DFT results

| Compound | System | Method | Remark | Core-level Cu 2p3/2 binding energy (from the Fermi level, calibrated to one measured line) [eV] | Core-level Cu 2p3/2 binding-energy shift (relative to the substrate's own line) [eV] |
|---|---|---|---|---|---|
| adsorbate-free Cu (100) facet | surface Cu atom (bonded to 8 Cu, and to Cl and Mo of the adsorbate; level with the adsorbate-free surface's top heavy atom) beside intact adsorbed MoO2Cl2, θ = 0.99 nm⁻² | PBEsol ΔSCF on r²SCAN+rVV10 geometries | its lab check passed, but had no case like this; at best metastable, as a reacted form is lower | 932.76 | -0.05 |